Formula & Case & Functional & Remark & Change in adsorption energy relative to the clean surface (positive = weaker binding) [eV] \\
\hline
N2H4 adsorbed on Mo(110) precovered with 1.7 (CH3)3CN per nm² & 1.75 nm² cell & rev-vdW-DF2 & this method missed its lab check on clean surfaces; the clean surface's cell may differ in width & 0.09 \\
Ru(CO)3 adsorbed on Ru(0001) precovered with 12.6 O per nm² & 1.59 nm² cell & optB88-vdW//rev-vdW-DF2 & the same calculation in rev-vdW-DF2 missed its lab check on clean surfaces; the clean surface's cell may differ in width; it binds differently on the clean surface & 1.46 \\
Ir(CH2CHCH2)2 adsorbed on Ir(111) precovered with 3.7 CH3C per nm² & 1.61 nm² cell & optB88-vdW//rev-vdW-DF2 & the same calculation in rev-vdW-DF2 missed its lab check on clean surfaces; the clean surface's cell may differ in width & 0.65 \\
H2 adsorbed on Rh(111) precovered with 2.5 (Cp) per nm² & 1.57 nm² cell & r²SCAN+rVV10//rev-vdW-DF2 & the same calculation in rev-vdW-DF2 missed its lab check on clean surfaces; an adsorbed state may be short-lived; it may split as it lands; the slab's lower magnetic state isn't used; the clean surface's cell may differ in width & 0.25 \\
Al(CH3)3 adsorbed on Al-terminated θ-CuAl2(001) precovered with 1.6 dmap per nm² & 1.83 nm² cell, dmap: 1-dimethylamino-2-propoxide & optB88-vdW//rev-vdW-DF2 & the same calculation in rev-vdW-DF2 missed its lab check on clean surfaces; the clean surface's cell may differ in width & -0.10 \\
atomic H adsorbed on Ni/Si-terminated NiSi(111) precovered with 1.3 (Cp) per nm² & slab cell with a surface area of 1.54 nm² & RPBE//rev-vdW-DF2 & the same calculation in rev-vdW-DF2 missed its lab check on clean surfaces; the clean surface's cell may differ in width & -0.09 \\
Al(CH$_{3}$)$_{3}$/NiAl(110) adsorption system (Al/Ni-terminated, 7.5 CH$_{3}$/nm² preadsorbed) & slab cell with a surface area of 0.94 nm² & RPBE//rev-vdW-DF2 & the same calculation in rev-vdW-DF2 missed its lab check on clean surfaces; it binds differently on the clean surface & 0.11 \\